Calculated properties

Crystal & Space group & Case & Method & Remark & Result \\
\hline
SrMgB$_{2}$O$_{5}$ & P2$_{1}$/c & Li on the Sr site ($\mathrm{Li_{Sr}}$) & r2SCAN with HSE06 band edges & further charges may be stable & number of unpaired electrons in the 0 charge state 1; number of unpaired electrons in the -1 charge state 0.00 \\
Li$_{2}$CdSnS$_{4}$ & Pmn2$_{1}$ & Sn-on-Li antisite ($\mathrm{Sn_{Li}}$) & r2SCAN with HSE06 band edges & - & number of unpaired electrons in the +3 charge state 0.00; number of unpaired electrons in the +2 charge state 1; number of unpaired electrons in the +1 charge state 0.00; number of unpaired electrons in the -1 charge state 0.00 \\
potassium triniobate (KNb$_{3}$O$_{8}$) & Cmcm & K self-interstitial ($\mathrm{K_{i}}$) & r2SCAN with HSE06 band edges & further charges may be stable & number of unpaired electrons in the +1 charge state 0.00; number of unpaired electrons in the 0 charge state 1 \\
Na$_{2}$Cu$_{2}$ZrS$_{4}$ & C2/m & Cu-on-Zr antisite ($\mathrm{Cu_{Zr}}$) & r2SCAN with HSE06 band edges & - & number of unpaired electrons in the -2 charge state 1; number of unpaired electrons in the -3 charge state 0.00 \\
Ga$_{2}$GeSe & I-42d & Ge-on-Se antisite ($\mathrm{Ge_{Se}}$) & r2SCAN with HSE06 band edges & further charges may be stable & number of unpaired electrons in the 0 charge state 0.00; number of unpaired electrons in the -1 charge state 1; number of unpaired electrons in the -2 charge state 0.00 \\
α-gallium oxide & R-3c & Mg on the Ga site ($\mathrm{Mg_{Ga}}$) & r2SCAN with HSE06 band edges & - & number of unpaired electrons in the +1 charge state 0.00; number of unpaired electrons in the 0 charge state 1; number of unpaired electrons in the -1 charge state 0.00 \\
wurtzite aluminum antimonide & - & Sb-on-Al antisite ($\mathrm{Sb_{Al}}$) & r2SCAN+rVV10 with HSE06 band edges & further charges may be stable & number of unpaired electrons in the +2 charge state 0.00; number of unpaired electrons in the +1 charge state 1; number of unpaired electrons in the 0 charge state 0.00; number of unpaired electrons in the -2 charge state 0.00 \\
SrGaTaO5 & C2/c & W on Ta's site & r2SCAN with HSE06 band edges & - & number of unpaired electrons in the +1 charge state 0.00; number of unpaired electrons in the 0 charge state 1; number of unpaired electrons in the -1 charge state 2; number of unpaired electrons in the -2 charge state 3 \\
alpha-Sr3(PO4)2 & R-3m & interstitial O & r2SCAN with HSE06 band edges & further charges may be stable & number of unpaired electrons in the +2 charge state 0.00; number of unpaired electrons in the +1 charge state 1; number of unpaired electrons in the 0 charge state 0.00; number of unpaired electrons in the -2 charge state 0.00 \\
wurtzite-derived Mg$_{2}$SbN$_{3}$ & - & W on the Sb site ($\mathrm{W_{Sb}}$) & r2SCAN with HSE06 band edges & further charges may be stable & number of unpaired electrons in the +1 charge state 0.00; number of unpaired electrons in the 0 charge state 1 \\
HfTi$_{3}$O$_{8}$ & P-1 & O vacancy ($\mathrm{V_{O}}$), site 2i at 0.42 0.63 0.65 & r2SCAN with HSE06 band edges & further charges may be stable & number of unpaired electrons in the +2 charge state 0.00; number of unpaired electrons in the +1 charge state 1 \\
K3NaTh2O6 & C2/c & O vacancy, site 8f at 0.15 0.27 0.65 & r2SCAN with HSE06 band edges & further charges may be stable & number of unpaired electrons in the +2 charge state 0.00; number of unpaired electrons in the +1 charge state 1; number of unpaired electrons in the 0 charge state 0.00 \\
Sr$_{2}$LaGaO$_{5}$ & Fmmm & Mg on the La site ($\mathrm{Mg_{La}}$) & r2SCAN with HSE06 band edges & - & number of unpaired electrons in the +1 charge state 0.00; number of unpaired electrons in the 0 charge state 1; number of unpaired electrons in the -1 charge state 0.00 \\
β-lithium orthotantalate & - & Ta self-interstitial ($\mathrm{Ta_{i}}$) & r2SCAN with HSE06 band edges & - & number of unpaired electrons in the -2 charge state 1; number of unpaired electrons in the -3 charge state 0.00 \\
CdSe & P63mc & Ni on Cd's site, site 2a at 0 0 0 & r2SCAN+rVV10 with HSE06 band edges & - & number of unpaired electrons in the +1 charge state 3; number of unpaired electrons in the 0 charge state 2 \\
Ca3InP3 & Pnma & In on P's site, site 4c at 0.05 0.25 0.37 & r2SCAN with HSE06 band edges & - & number of unpaired electrons in the -1 charge state 1; number of unpaired electrons in the -2 charge state 0.00 \\
strontium selenite (SrSeO$_{3}$) & P2$_{1}$/m & Y on the Sr site ($\mathrm{Y_{Sr}}$) & r2SCAN with HSE06 band edges & - & number of unpaired electrons in the +1 charge state 0.00; number of unpaired electrons in the 0 charge state 1; number of unpaired electrons in the -1 charge state 0.00 \\
Cd$_{4}$Te$_{3}$Se & P-43m & Te self-interstitial ($\mathrm{Te_{i}}$) & r2SCAN+rVV10 with HSE06 band edges & - & number of unpaired electrons in the +2 charge state 0.00; number of unpaired electrons in the +1 charge state 1; number of unpaired electrons in the 0 charge state 0.00 \\
disilicon dinitride oxide (Si$_{2}$ON$_{2}$) & Cmc2$_{1}$ & Co on the Si site ($\mathrm{Co_{Si}}$) & r2SCAN with HSE06 band edges & - & number of unpaired electrons in the +1 charge state 0.00; number of unpaired electrons in the 0 charge state 5; number of unpaired electrons in the -1 charge state 4; number of unpaired electrons in the -2 charge state 3 \\
Na$_{2}$CuH$_{3}$ & Cmce & Mg on the Cu site ($\mathrm{Mg_{Cu}}$) & r2SCAN with HSE06 band edges & - & number of unpaired electrons in the +1 charge state 0.00; number of unpaired electrons in the 0 charge state 1; number of unpaired electrons in the -1 charge state 0.00 \\
Li$_{3}$Zn$_{2}$SbO$_{6}$ & C2/m & W on the Sb site ($\mathrm{W_{Sb}}$) & r2SCAN with HSE06 band edges & - & number of unpaired electrons in the +1 charge state 0.00; number of unpaired electrons in the 0 charge state 1; number of unpaired electrons in the -1 charge state 2 \\
silicon diselenide (SiSe$_{2}$) & I-42d & As on the Se site ($\mathrm{As_{Se}}$) & r2SCAN+rVV10 with HSE06 band edges & - & number of unpaired electrons in the +1 charge state 0.00; number of unpaired electrons in the 0 charge state 1; number of unpaired electrons in the -1 charge state 0.00 \\
palladium selenite (PdSeO$_{3}$) & P2$_{1}$/m & interstitial H ($\mathrm{H_{i}}$) & r2SCAN+rVV10 with HSE06 band edges & - & number of unpaired electrons in the +1 charge state 0.00; number of unpaired electrons in the 0 charge state 1; number of unpaired electrons in the -1 charge state 0.00 \\
CuInSiS4 & I-4 & Si vacancy & r2SCAN with HSE06 band edges & further charges may be stable & number of unpaired electrons in the +2 charge state 0.00; number of unpaired electrons in the +1 charge state 1; number of unpaired electrons in the 0 charge state 0.00; number of unpaired electrons in the -2 charge state 0.00 \\
K3Cd2SbO6 & C2/m & Li on Cd's site & r2SCAN with HSE06 band edges & further charges may be stable & number of unpaired electrons in the 0 charge state 1; number of unpaired electrons in the -1 charge state 0.00 \\
Cs$_{2}$Rb$_{3}$Br$_{5}$ & C2/m & Br vacancy ($\mathrm{V_{Br}}$), site 2d at 0 0.5 0.5 & r2SCAN+rVV10 with HSE06 band edges & - & number of unpaired electrons in the +1 charge state 0.00; number of unpaired electrons in the 0 charge state 1 \\
Sr2CaO3 & P-3m1 & O vacancy, site 2d at 1/3 2/3 0.85 & r2SCAN with HSE06 band edges & further charges may be stable & number of unpaired electrons in the +2 charge state 0.00; number of unpaired electrons in the +1 charge state 1; number of unpaired electrons in the 0 charge state 0.00 \\
Ba$_{3}$P$_{6}$O$_{6}$N$_{8}$ & P-3 & N self-interstitial ($\mathrm{N_{i}}$) & r2SCAN with HSE06 band edges & further charges may be stable & number of unpaired electrons in the +3 charge state 0.00; number of unpaired electrons in the +2 charge state 1; number of unpaired electrons in the +1 charge state 0.00; number of unpaired electrons in the -1 charge state 0.00; number of unpaired electrons in the -2 charge state 1; number of unpaired electrons in the -3 charge state 0.00 \\
tetragonal calcium tungstate & - & Ca self-interstitial ($\mathrm{Ca_{i}}$) & r2SCAN with HSE06 band edges & further charges may be stable & number of unpaired electrons in the +2 charge state 0.00; number of unpaired electrons in the +1 charge state 1; number of unpaired electrons in the 0 charge state 2 \\
wurtzite-stannite Cu$_{2}$MgSiSe$_{4}$ & - & Si-on-Mg antisite ($\mathrm{Si_{Mg}}$) & r2SCAN with HSE06 band edges & - & number of unpaired electrons in the +2 charge state 0.00; number of unpaired electrons in the +1 charge state 1; number of unpaired electrons in the 0 charge state 0.00; number of unpaired electrons in the -1 charge state 1 \\
wurtzite zinc oxide & P6$_{3}$mc & Sb on the Zn site ($\mathrm{Sb_{Zn}}$) & r2SCAN with HSE06 band edges & further charges may be stable & number of unpaired electrons in the +3 charge state 0.00; number of unpaired electrons in the +2 charge state 1; number of unpaired electrons in the +1 charge state 0.00 \\
garnet-type Ca$_{3}$In$_{2}$Si$_{3}$O$_{12}$ & - & Li on the Ca site ($\mathrm{Li_{Ca}}$) & r2SCAN with HSE06 band edges & further charges may be stable & number of unpaired electrons in the 0 charge state 1; number of unpaired electrons in the -1 charge state 0.00 \\